When Cu2BaNb2O7 (I4/mmm) is calculated with DFT (PBEsol), the formation enthalpy is -2.19 eV/atom.

We ran SevenNet-0 (machine-learned potential) on Ba$_6$AlBiSb (#174) (remark: doubtful: it relaxed to a cell whose proportions differ from the given one's by over 8%) and found that its formation enthalpy is -0.71 eV/atom.